Calculated properties

formula; symmetry; theory; result
RbK₂BiBr₆; R3; r²SCAN+rVV10; "Vzz(Rb) 1.65 ×10²¹ V/m²; asymmetry parameter η of the Rb EFG tensor 0.00; absolute value of the nuclear quadrupole coupling constant of rubidium 5.34 MHz; highest zero-field quadrupole resonance frequency of the Rb nuclei 2.67 MHz; Vzz(Bi) -0.89 ×10²¹ V/m²; asymmetry parameter η of the Bi EFG tensor 0.00"
Na₂Mn(SO₄)₂; C2/c; r²SCAN+U; "Vzz(Na) 0.96 ×10²¹ V/m²; asymmetry parameter η of the Na EFG tensor 0.90; absolute value of the nuclear quadrupole coupling constant of sodium 2.41 MHz; highest zero-field quadrupole resonance frequency of the Na nuclei 1.36 MHz; Vzz(Mn) 3.95 ×10²¹ V/m²; asymmetry parameter η of the Mn EFG tensor 0.01"
Cs2SnSeS2; C2/m; r²SCAN+rVV10; "Vzz(Sn) -14.2 ×10²¹ V/m²; asymmetry parameter η of the Sn EFG tensor 0.87; Vzz(Se) 39.5 ×10²¹ V/m²; asymmetry parameter η of the Se EFG tensor 0.06"
SrIn₂SnBr₆; R3; r²SCAN+rVV10; "Vzz(Sr) 2.05 ×10²¹ V/m²; asymmetry parameter η of the Sr EFG tensor 0.00; absolute value of the nuclear quadrupole coupling constant of strontium 15.1 MHz; highest zero-field quadrupole resonance frequency of the Sr nuclei 2.52 MHz; Vzz(Sn) 0.40 ×10²¹ V/m²; asymmetry parameter η of the Sn EFG tensor 0.00"
Cd₂FeGeO₄; P1; r²SCAN+U; "Vzz(Fe) 15.4 ×10²¹ V/m²; asymmetry parameter η of the Fe EFG tensor 0.33; Vzz(Ge) -3.06 ×10²¹ V/m²; asymmetry parameter η of the Ge EFG tensor 0.47; absolute value of the nuclear quadrupole coupling constant of germanium 14.5 MHz; highest zero-field quadrupole resonance frequency of the Ge nuclei 2.37 MHz"
CdI2-type MgCl₂; -; r²SCAN+rVV10; "Vzz(Mg) 0.25 ×10²¹ V/m²; asymmetry parameter η of the Mg EFG tensor 0.00; absolute value of the nuclear quadrupole coupling constant of magnesium 1.19 MHz; highest zero-field quadrupole resonance frequency of the Mg nuclei 0.356 MHz; Vzz(Cl) -2.23 ×10²¹ V/m²; asymmetry parameter η of the Cl EFG tensor 0.00"
V₄Mo₃Ru; Pmmm; r²SCAN; "Vzz(Ru) 6.00 ×10²¹ V/m²; asymmetry parameter η of the Ru EFG tensor 0.28; absolute value of the nuclear quadrupole coupling constant of ruthenium 66.8 MHz; highest zero-field quadrupole resonance frequency of the Ru nuclei 19.7 MHz"
Ba₂SmInTe₅; Cmc2₁; r²SCAN+rVV10; "Vzz(In) 7.87 ×10²¹ V/m²; asymmetry parameter η of the In EFG tensor 0.93; absolute value of the nuclear quadrupole coupling constant of indium 147 MHz; highest zero-field quadrupole resonance frequency of the In nuclei 22.7 MHz"
Ta₂WSe₆; C2/m; r²SCAN+rVV10; "Vzz(Ta) -16.0 ×10²¹ V/m²; asymmetry parameter η of the Ta EFG tensor 0.09; absolute value of the nuclear quadrupole coupling constant of tantalum 1226 MHz; highest zero-field quadrupole resonance frequency of the Ta nuclei 263 MHz; Vzz(W) -19.4 ×10²¹ V/m²; asymmetry parameter η of the W EFG tensor 0.69"
Ba8PN3Br4; R-3m; r²SCAN+rVV10; "Vzz(P) 1.99 ×10²¹ V/m²; asymmetry parameter η of the P EFG tensor 0.00; Vzz(N) 0.78 ×10²¹ V/m²; asymmetry parameter η of the N EFG tensor 0.55; absolute value of the nuclear quadrupole coupling constant of nitrogen 0.386 MHz; highest zero-field quadrupole resonance frequency of the N nuclei 0.342 MHz"
Ba₂Pt₂Ga; C2/c; r²SCAN; "Vzz(Ba) 14.1 ×10²¹ V/m²; asymmetry parameter η of the Ba EFG tensor 1; absolute value of the nuclear quadrupole coupling constant of barium 80.7 MHz; highest zero-field quadrupole resonance frequency of the Ba nuclei 46.6 MHz; Vzz(Ga) -2.91 ×10²¹ V/m²; asymmetry parameter η of the Ga EFG tensor 0.29"
In₃Sn₄Bi; Pmn2₁; r²SCAN; "Vzz(Bi) 12.0 ×10²¹ V/m²; asymmetry parameter η of the Bi EFG tensor 0.35; absolute value of the nuclear quadrupole coupling constant of bismuth 123 MHz; highest zero-field quadrupole resonance frequency of the Bi nuclei 20.3 MHz"
NiSnF₆; C2/m; r²SCAN+U; "Vzz(Ni) 0.29 ×10²¹ V/m²; asymmetry parameter η of the Ni EFG tensor 0.58; absolute value of the nuclear quadrupole coupling constant of nickel 1.13 MHz; highest zero-field quadrupole resonance frequency of the Ni nuclei 0.593 MHz; Vzz(Sn) -0.42 ×10²¹ V/m²; asymmetry parameter η of the Sn EFG tensor 0.85"
MnPdPt₂; I4/mmm; r²SCAN; "Vzz(Mn) -1.06 ×10²¹ V/m²; asymmetry parameter η of the Mn EFG tensor 0.00; absolute value of the nuclear quadrupole coupling constant of manganese 8.42 MHz; highest zero-field quadrupole resonance frequency of the Mn nuclei 2.53 MHz; Vzz(Pd) -3.49 ×10²¹ V/m²; asymmetry parameter η of the Pd EFG tensor 0.00"
Sr₂YGeS₅; Cmc2₁; r²SCAN; "Vzz(Y) 4.02 ×10²¹ V/m²; asymmetry parameter η of the Y EFG tensor 0.49; Vzz(Ge) -9.04 ×10²¹ V/m²; asymmetry parameter η of the Ge EFG tensor 0.76; absolute value of the nuclear quadrupole coupling constant of germanium 42.8 MHz; highest zero-field quadrupole resonance frequency of the Ge nuclei 6.79 MHz"
orthorhombic CaF₂; -; r²SCAN; "Vzz(Ca) -1.80 ×10²¹ V/m²; asymmetry parameter η of the Ca EFG tensor 0.66; absolute value of the nuclear quadrupole coupling constant of calcium 1.78 MHz; highest zero-field quadrupole resonance frequency of the Ca nuclei 0.364 MHz"
K₂C₆O₄Br₂·2H₂O; P2₁/c; r²SCAN+rVV10; "Vzz(K) 1.54 ×10²¹ V/m²; asymmetry parameter η of the K EFG tensor 0.67; absolute value of the nuclear quadrupole coupling constant of potassium 2.24 MHz; highest zero-field quadrupole resonance frequency of the K nuclei 1.20 MHz; Vzz(Br) 73.9 ×10²¹ V/m²; asymmetry parameter η of the Br EFG tensor 0.06"
Cs₂GeOS₂; C2/m; r²SCAN+rVV10; "Vzz(Ge) 9.89 ×10²¹ V/m²; asymmetry parameter η of the Ge EFG tensor 0.44; absolute value of the nuclear quadrupole coupling constant of germanium 46.9 MHz; highest zero-field quadrupole resonance frequency of the Ge nuclei 7.69 MHz; Vzz(O) -9.37 ×10²¹ V/m²; asymmetry parameter η of the O EFG tensor 0.87"
Ir3InAl2; P4/mmm; r²SCAN; "Vzz(In) -5.13 ×10²¹ V/m²; asymmetry parameter η of the In EFG tensor 0.00; absolute value of the nuclear quadrupole coupling constant of indium 95.8 MHz; highest zero-field quadrupole resonance frequency of the In nuclei 16.0 MHz; Vzz(Al) -0.12 ×10²¹ V/m²; asymmetry parameter η of the Al EFG tensor 0.00"
Hf₂TaRu₅B₂; P4/mbm; r²SCAN; "Vzz(Hf) 6.65 ×10²¹ V/m²; asymmetry parameter η of the Hf EFG tensor 0.93; absolute value of the nuclear quadrupole coupling constant of hafnium 542 MHz; highest zero-field quadrupole resonance frequency of the Hf nuclei 105 MHz; Vzz(Ta) -2.65 ×10²¹ V/m²; asymmetry parameter η of the Ta EFG tensor 0.00"
CsGdMgS₃; Cmcm; r²SCAN+rVV10; "Vzz(Cs) 6.17 ×10²¹ V/m²; asymmetry parameter η of the Cs EFG tensor 0.06; absolute value of the nuclear quadrupole coupling constant of cesium 0.511 MHz; highest zero-field quadrupole resonance frequency of the Cs nuclei 0.110 MHz; Vzz(Gd) 9.60 ×10²¹ V/m²; asymmetry parameter η of the Gd EFG tensor 0.58"
Li2Ba3PaO6; P-3m1; r²SCAN; "Vzz(Li) 0.36 ×10²¹ V/m²; asymmetry parameter η of the Li EFG tensor 0.00; absolute value of the nuclear quadrupole coupling constant of lithium 0.348 MHz; highest zero-field quadrupole resonance frequency of the Li nuclei 0.174 MHz; Vzz(O) -2.79 ×10²¹ V/m²; asymmetry parameter η of the O EFG tensor 0.09"
Pb₂Bi₂Se₅; P3̄m1; r²SCAN+rVV10; "Vzz(Pb) -1.10 ×10²¹ V/m²; asymmetry parameter η of the Pb EFG tensor 0.00; Vzz(Bi) 0.49 ×10²¹ V/m²; asymmetry parameter η of the Bi EFG tensor 0.00; absolute value of the nuclear quadrupole coupling constant of bismuth 5.03 MHz; highest zero-field quadrupole resonance frequency of the Bi nuclei 0.838 MHz"
Sr₃La₃MgTe₈; R3̄m; r²SCAN+rVV10; "Vzz(Sr) -1.34 ×10²¹ V/m²; asymmetry parameter η of the Sr EFG tensor 0.63; absolute value of the nuclear quadrupole coupling constant of strontium 9.92 MHz; highest zero-field quadrupole resonance frequency of the Sr nuclei 1.60 MHz; Vzz(La) 3.13 ×10²¹ V/m²; asymmetry parameter η of the La EFG tensor 0.83"